Computed values

* AlGaN2 (10-10)–ScGe interface: r2SCAN with HSE06 band edges (remark: this method failed its lab check) φBn 1.67 eV, φBp 2.52 eV
* InGaP2 (110)–La2Ni3 interface: r2SCAN with HSE06 band edges (remark: this method failed its lab check) φBn 0.75 eV, φBp 0.99 eV
* Ia-3 Dy2O3 (110) contacted by Im-3m V (110): r2SCAN+rVV10 with HSE06 band edges (remark: this method failed a lab check: a barrier's change between two metals on one substrate; 4f levels left out) φBn 0.91 eV, φBp 4.58 eV
* amorphous Si0.6Zr0.4O2/Si: r2SCAN with hybrid band edges (remark: a learned potential made the glass; this method failed its lab check) ΔEc (barrier for electrons) 2.07 eV, ΔEv (barrier for holes) 4.562 eV
* amorphous B0.7Ge0.3O1.65/GaN: r2SCAN with hybrid band edges (remark: a learned potential made the glass; this method failed a lab check: barrier for electrons) ΔEc (barrier for electrons) 2.947 eV
* SiGe (100)–Ir2Si interface: r2SCAN with HSE06 band edges φBn 0.77 eV, φBp 0.26 eV
* Pd (111)/BeO (11−20) stack: r2SCAN+rVV10 with HSE06 band edges φBn 5.62 eV
* F-43m BP (110) contacted by P63/mmc Tc (10-10): r2SCAN+rVV10 with HSE06 band edges (remark: this method failed a lab check: a barrier's change between two metals on one substrate) φBn 1.28 eV, φBp 0.67 eV
* P63/mmc MoS2 (0001) contacted by R-3m Bi (0001): r2SCAN+rVV10 with HSE06 band edges (remark: this method failed a lab check: a barrier's change between two metals on one substrate) φBn 0.27 eV, φBp 1.18 eV
* Fm-3m Ir(111) on Imma MgB7(011): r2SCAN+rVV10 with HSE06 band edges (remark: this method failed a lab check: a barrier's change between two metals on one substrate) φBn 1.21 eV, φBp 0.94 eV
* Pm-3m AuZn(100) on P63mc CdS(11-20): r2SCAN+rVV10 with HSE06 band edges (remark: this method failed a lab check: a barrier's change between two metals on one substrate) φBn 0.58 eV, φBp 1.61 eV
* P-4m2 InGaSb2 (001) [zincblende (100)] contacted by I4/mmm TaNi2 (001): r2SCAN+rVV10 with HSE06 band edges (remark: this method failed a lab check: a barrier's change between two metals on one substrate) φBn -0.07 eV, φBp 0.19 eV
* Si (100)–Rh2Si interface, with Pt segregation: r2SCAN with HSE06 band edges (remark: this method failed its lab check) φBn 0.70 eV, φBp 0.42 eV
* F-43m BN (110) contacted by P63/mmc Hf (10-10): r2SCAN+rVV10 with HSE06 band edges (remark: this method failed a lab check: a barrier's change between two metals on one substrate) φBn 2.98 eV, φBp 2.81 eV
* F-43m BP (110) contacted by P63/mmc Ti2AlC (0001): r2SCAN+rVV10 with HSE06 band edges (remark: this method failed a lab check: a barrier's change between two metals on one substrate) φBn 1.20 eV, φBp 0.75 eV
* Pm-3m Mg3NF3 (100) contacted by P213 CoSi (100): r2SCAN+rVV10 with HSE06 band edges (remark: this method failed a lab check: a barrier's change between two metals on one substrate) φBn 2.34 eV, φBp 3.14 eV
* I41/amd Mg2NF (001) contacted by Fm-3m Co2MnGe (100): r2SCAN+rVV10 with HSE06 band edges (remark: this method failed a lab check: a barrier's change between two metals on one substrate) φBn 1.25 eV, φBp 2.42 eV
* Ge (100)–Ta2Ni interface: r2SCAN with HSE06 band edges (remark: this method failed its lab check) φBn 0.59 eV, φBp 0.06 eV
* InGaP2 (110)–Rh2Si interface: r2SCAN with HSE06 band edges (remark: this method failed a lab check: a barrier's change between two contacts on one III–V crystal; this method failed a lab check: a barrier's change between two nitrides or other such compounds on Si or Ge) φBn 0.58 eV, φBp 1.15 eV
* 6H-SiC (0001)–NbGe2 interface: r2SCAN with HSE06 band edges (remark: this method failed its lab check) φBn 1.06 eV, φBp 1.85 eV
* β-Ga2O3 (100)–NiAs interface: r2SCAN with HSE06 band edges (remark: this method failed its lab check) φBn 1.33 eV, φBp 2.85 eV
* ML GaSe on a Cr (110) electrode: r2SCAN+rVV10 with HSE06 band edges (remark: this method failed a lab check: a barrier's change between two contacts, against spectra) φBn 0.925 eV, φBp 2.063 eV
* amorphous Si0.7Hf0.3O2 on SiGe: r2SCAN with hybrid band edges (remark: a learned potential made the glass; this method failed its lab check) ΔEc (barrier for electrons) 2.915 eV, ΔEv (barrier for holes) 4.651 eV
* WSi2 on Si(001), with segregated Au: r2SCAN with HSE06 band edges (remark: this method failed its lab check) φBn 0.84 eV, φBp 0.28 eV
* 6H-SiC (0001)–TaRu interface: r2SCAN with HSE06 band edges (remark: this method failed its lab check) φBn 0.95 eV, φBp 1.96 eV
* Fd-3m La2Hf2O7 (110) contacted by Fm-3m NiSi2 (110): r2SCAN+rVV10 with HSE06 band edges (remark: this method failed a lab check: a barrier's change between two metals on one substrate) φBn 2.09 eV, φBp 3.81 eV
* 3C-SiC (100)–MgY interface: r2SCAN with HSE06 band edges (remark: this method failed its lab check) φBn 0.30 eV, φBp 1.92 eV
* Cu (111)/Bi2O3 (−101) stack: r2SCAN+rVV10 with HSE06 band edges φBn 1.55 eV
* F-43m AlP (110) contacted by Pm-3m TiRu (110): r2SCAN+rVV10 with HSE06 band edges (remark: this method failed a lab check: a barrier's change between two metals on one substrate) φBn 0.56 eV, φBp 1.70 eV
* ZnO (000-1)–Ru interface: r2SCAN with HSE06 band edges (remark: this method failed its lab check) φBn 0.55 eV, φBp 1.95 eV [lab value: Ru on ZnO: Schottky barrier for electrons = 0.76 eV (epitaxial MBE film on sapphire)]
* amorphous Hf0.8Zr0.2O1.22N0.52/Ge: r2SCAN with hybrid band edges (remark: a learned potential made the glass; this method failed its lab check) ΔEc (barrier for electrons) 1.914 eV, ΔEv (barrier for holes) 1.787 eV
* F-43m GaN (100) contacted by C2 Ni5Ge3 (100): r2SCAN+rVV10 with HSE06 band edges (remark: this method failed a lab check: a barrier's change between two metals on one substrate) φBn 1.00 eV, φBp 2.00 eV